DFT results

[r2SCAN+rVV10] bare cobalt(0001), reaction SiMe2(NMe2)2 → SiMe2(NMe2)* + NMe2* (SiMe2(NMe2)2 = bis(dimethylamino)dimethylsilane), 0.84 nm² of surface per supercell (remark: crowded by its periodic images): Si–N separation at the saddle point for the bond that breaks = 2.09 Å, lower bound on the magnitude of the imaginary vibrational frequency at the transition state = 129 1/cm
[r2SCAN+rVV10] bare copper(110), reaction SiMe3(NMe2) → SiMe3* + NMe2* (SiMe3(NMe2) = (dimethylamino)trimethylsilane), 1.08 nm² of surface per supercell: Si–N separation at the saddle point for the bond that breaks = 2.26 Å, lower bound on the magnitude of the imaginary vibrational frequency at the transition state = 217 1/cm
[r2SCAN+rVV10] pristine (100) surface of TiN, reaction SiMe3(NMe2) → SiMe3* + NMe2* (SiMe3(NMe2) = (dimethylamino)trimethylsilane), 1.16 nm² of surface per supercell: Si–N separation at the saddle point for the bond that breaks = 1.97 Å, lower bound on the magnitude of the imaginary vibrational frequency at the transition state = 139 1/cm
[r2SCAN+rVV10] silicon (100) surface, 2×1 dimer reconstruction, with one hydrogen atom on each dimer atom, reaction Si-H* + SiH3(NSi2H6) → Si-NSi2H6* + SiH4, 1.18 nm² of surface per supercell (remark: the saddle covers only part of the step): Si–N separation at the saddle point for the bond that forms = 2.12 Å, Si–H separation at the saddle point for the bond that forms = 2.01 Å, Si–H separation at the saddle point for the bond that breaks = 1.58 Å, lower bound on the magnitude of the imaginary vibrational frequency at the transition state = 93 1/cm